[Pb(NH2OH)2(H2O)3]²⁺(aq), roughly square pyramidal, singlet, ligand bound by 1 O on N and 1 amine N, protonated at O on N and amine N; ligand, in any protonation state: hydroxylamine by B3LYP-D4/C-PCM with no outer waters => bond length from Pb to the ligand's O on N 2.384 Å, distance from the Pb center to the coordinated amine nitrogen 2.584 Å, min. Pb–water bond length 2.597 Å, maximum Pb–O distance to coordinated water 2.835 Å